Computed values

With r2SCAN+U, we obtain for rhombohedral MnNiF$_6$ (space group R$\bar{3}$) an ab-plane effective electron mass of 5.0 m0 and a c-axis electron effective mass of 2.6 m0. With r²SCAN, we obtain for antiperovskite CuCo$_3$N a real part of the dielectric constant at a wavelength of 633 nm of 6.4 and an ε$_2$ at 633 nm of 25. Calculations on Ca2Mg12In7 (space group P-3) with r²SCAN (remark: metallic, and in good metals electrons carry most of the heat) yield a ratio of bulk to shear moduli (K/G) of 1.92, a longitudinal speed of sound of 4.27 km/s, a shear-wave speed c$_s$ of 2.37 km/s, an average sound velocity of 2.64 km/s, a Debye temperature of 272 K and a lower limit of lattice thermal conductivity of 0.60 W m-1 K-1. Calculations on orthorhombic ScAuLa$_2$Te$_5$ (space group Cmc2$_1$) with r2SCAN+rVV10 yield a volume of 29.8 Å³ per atom. Calculations on tetragonal CuHfSi (space group P4/nmm) with r²SCAN yield a shortest Cu–Si distance of 2.42 Å and a shortest Hf–Si distance of 2.73 Å. With r2SCAN+U, we obtain for monoclinic PdCu$_3$Tl$_2$F$_{12}$ (space group C2) a heat of formation of -1.83 eV per atom. Calculations on YRhF6 (space group R-3) with r2SCAN shifted to the HSE06 gap yield a direct absorption edge (α = 1 μm⁻¹) of 4.58 eV, a theoretical excess of the optical onset over the energy gap of 0.09 eV, a direct absorption edge (α = 10 μm⁻¹) of 7.81 eV, a direct absorption coefficient at 589 nm of 0.00 per μm and an ideal solar cell efficiency for a 0.5 μm thick absorber with direct absorption only of 0.0 %. Calculations on Pa2CaBaO7 (space group I-4m2) with r²SCAN yield a shortest Pa–O distance of 2.03 Å, a shortest Ca–O distance of 2.33 Å and a shortest Ba–O distance of 2.85 Å.